Computed values

compound	symmetry	system	functional	remark	result
MoS₃SeTa	#8	iodine-for-sulfur substitution (site 1 of 3), 1 in 18	HSE06+D3(BJ)	-	density of states within about 0.4 eV of the Fermi level 0.322 states/eV per atom
Hf4Ta3MoGe4	Pm	-	MACE-MPA-0 (machine-learned potential)	-	shear modulus (Hill average) 91.62 GPa; Young's modulus (Hill average) 235.2 GPa; highest zone-centre vibration of the computed cell 244.2 cm⁻¹; energy of mixing from HfMoGe and HfTaGe in the Pnma structure -4.836 meV/atom; Poisson's ratio (Hill average) 0.283; longitudinal speed of sound in a polycrystal 4.869 km/s
NiSbSn(0001) surface	#166	21.1 Å film	rMS-RPBEl	-	density of states within about 0.2 eV of the Fermi level 0.498 states/eV per atom
Fr4AuBr3	Cmmm	-	DD-r2SCANH	-	calculated widest gap near the Fermi level 4.974 eV; calculated gap between filled and empty levels 4.974 eV
Ba₂F₆Ni	-	(0001) film, about 9 Å thick (on the ordered crystal's own axes), with Pb for the outermost Ba	HISS	-	largest spin moment on one atom 1.785 μB
GaLaSe₂	#5	neutral gallium monovacancy, 32-atom cell	r²SCAN	-	mean outward shift of the defect site's first shell of neighbours 0.028 Å; largest shift of a host atom 0.177 Å
InScSe₂(112̄0) surface	#160	9.6 Å film	LDA	-	ionization potential 4.94 eV
Sr2TaNbO6	P4/mmm	neutral Ta vacancy, 40-atom cell	TM	-	density of states within about 0.4 eV of the Fermi level 0.154 states/eV per atom
InScZn	#186	-	r²SCAN	-	volume 20.1 Å³ per atom
Pt₂SSe₅V	#8	sheet, 1 layer	r2SCAN+D3(BJ)	-	largest spin moment on one atom 1.250 μB
CoIrZr₂	#123	titanium-for-zirconium substitution, 1 in 16	r²SCAN	not the ground state	density of states within about 0.4 eV of the Fermi level 0.583 states/eV per atom; spin polarisation near the Fermi level 33.63 %; net spin moment of the cell 13.03 μB; largest spin moment on one atom 1.698 μB
Al₃NbRu₆Ti₂(101̄0) surface	#164	11.1 Å film	r2SCAN+SOC	-	work function 4.19 eV
full-Heusler Co₂MnSi	-	gold-for-manganese substitution, 1 in 8	PBEsol	-	density of states within about 0.4 eV of the Fermi level 0.516 states/eV per atom; spin polarisation near the Fermi level 32.46 %; net spin moment of the cell 34.57 μB; largest spin moment on one atom 2.893 μB
AsCdNTh	#166	neutral arsenic monovacancy, 32-atom cell	DSH	-	calculated gap between filled and empty levels 0.000 eV
AsClSe	#12	sheet, 1 layer	EV93	-	ionization potential 5.64 eV
CrB-type BV(1 0 0) surface	-	4.5 Å film	r²SCAN	-	surface energy 4.60 J/m²